Within DFT-LDA, Se3Te3TiZr2 (space group P3m1) is found to have a density of states within about 0.2 eV of the Fermi level of 0.316 states/eV per atom.
Ni6TaV (space group Cmmm) (+1% strain applied along the [100] axis) was studied in r²SCAN+SOC, where its density of states within about 0.2 eV of the Fermi level equals 0.525 states/eV per atom.
Within MS-PBEl, As4Ca2HfZr (space group P2/m) is found to have a density of states within about 0.2 eV of the Fermi level of 0.133 states/eV per atom.
C5Mo2W3 (space group P-6m2) was studied in HSE, where its density of states within about 0.2 eV of the Fermi level equals 0.116 states/eV per atom.
Ca3GaZn2 (space group P4/mmm) (+1% isotropic strain within the (100) plane) was studied in r²SCAN+SOC, where its density of states within about 0.2 eV of the Fermi level equals 0.496 states/eV per atom, its energy relative to the unstrained cell equals 0.968 meV/atom and its mean in-plane stress, positive in tension equals 0.715 GPa.
Within MS2, Sn2ZnZr (space group P4/mmm) (under an applied pressure of 1.5 GPa) is found to have a density of states within about 0.2 eV of the Fermi level of 0.528 states/eV per atom and a mean Fermi velocity of 6.824 10⁵ m/s.
Within r²SCAN+D3(BJ), MoSi2-type PdTi2 (-3% isotropic strain within the (100) plane) is found to have a density of states within about 0.2 eV of the Fermi level of 0.626 states/eV per atom, a mean Fermi velocity of 4.162 10⁵ m/s, an energy relative to the unstrained cell of 22.30 meV/atom and a mean in-plane stress, positive in tension of -7.609 GPa.
CHfNV (space group P-6m2) was studied in r²SCAN (remark: doubtful: the average over energy may be far from the value at the Fermi level itself, and can even change the other way), where its density of states within about 0.2 eV of the Fermi level equals 0.170 states/eV per atom.